First-principles data

| formula | space group | case | functional | remark | substitution energy [eV] |
|---|---|---|---|---|---|
| AgAs2 | P2_1/c | cadmium replacing silver, 1 of 8 replaced | DFT (LDA) | doubtful: it includes the strain energy of another functional's geometry | 0.11 |
| Sr4SbP2 | I-42d | indium replacing antimony, 1 of 4 replaced | SevenNet-l3i5 (machine-learned potential) | - | 1.58 |
| B2 MnPd | Pm-3m | Co substituting for Pd, 1 in 16 | MACE-MPA-0 (machine-learned potential) | - | 0.86 |
| Ag3PS4 | Pmn21 | Ta substituting for Ag (site 1 of 2), 1 in 12 | r²SCAN+rVV10 | doubtful: it includes the strain energy of another functional's geometry | 0.63 |
| Ag2In | P-62m | Al substituting for In (site 1 of 2), 1 in 9 | DFT-HSE06 | - | -0.01 |
| Ca2Cu3ZnGa4 | P-4m2 | Ge substituting for Ga (site 3 of 3), 1 in 16 | SevenNet-l3i5 (machine-learned potential) | - | -0.21 |
| Sn3NbS8 | P3m1 | antimony replacing sulfur (site 3 of 8), 1 of 24 replaced | DFT (LDA) | doubtful: it includes the strain energy of another functional's geometry | 2.24 |
| ScNiCu | I4mm | Pd substituting for Cu, 1 in 9 | PET-OMat-S (machine-learned potential) | - | -0.71 |
| RhAgF6 | R-3 | Li substituting for Ag, 1 in 4 | PET-OMat-S (machine-learned potential) | - | -3.33 |
| GaPd2RhSc4 | R-3m | silver replacing palladium, 1 of 8 replaced | MACE-MPA-0 (machine-learned potential) | - | 1.25 |
| Ir2NbTiY | I-4m2 | platinum replacing iridium, 1 of 10 replaced | PET-OMat-S (machine-learned potential) | - | 0.00 |
| AlB2-type TiB2 | P6/mmm | ruthenium replacing titanium, 1 of 8 replaced | DFT-PBEsol | - | 3.61 |
| AlAgO2 | Pna2_1 | sulfur replacing oxygen (3-fold site), 1 of 16 replaced | DFT (LDA) | doubtful: it includes the strain energy of another functional's geometry | 2.81 |
| MgZrAu6 | C2/m | Ta substituting for Zr, 1 in 4 | PET-OMat-S (machine-learned potential) | - | 1.98 |
| wurtzite ZnSe | - | silicon replacing zinc, 1 of 18 replaced | PET-OMat-S (machine-learned potential) | - | 2.56 |
| Ga2Se2Te | I4_1md | mercury replacing gallium, 1 of 16 replaced | r²SCAN+rVV10 | doubtful: it includes the strain energy of another functional's geometry | 1.82 |
| Sb2Se2Te | R-3m | Ta substituting for Sb, 1 in 14 | AM05 | doubtful: it includes the strain energy of another functional's geometry | 0.05 |
| tetragonal PtS | - | vanadium replacing platinum, 1 of 16 replaced | DFT-r2SCAN | - | -0.40 |
| Ga2Mg3Si3N8 | P-4 | aluminum replacing gallium (site 1 of 2), 1 of 4 replaced | DFT-r2SCAN | - | -2.02 |
| HgNaPO4 | Cmcm | germanium replacing phosphorus, 1 of 4 replaced | DFT-r2SCAN | - | 5.44 |
| MgCd4Te5 | R3m | As substituting for Te (site 5 of 5), 1 in 20 | MACE-MPA-0 (machine-learned potential) | - | 0.87 |
| Ir6FeW | P4/mmm | platinum replacing iridium (site 2 of 2), 1 of 24 replaced | DFT-PBEsol | - | -0.03 |
| AlGa5As4Sb2 | P3m1 | tellurium replacing antimony (next to 4 Ga), 1 of 8 replaced | PET-MAD-S 1.6 (machine-learned potential) | - | -0.23 |
| Al3Ga4Sb7 | P1 | silicon replacing aluminum (site 1 of 2), 1 of 6 replaced | DFT-r2SCAN | doubtful | 1.72 |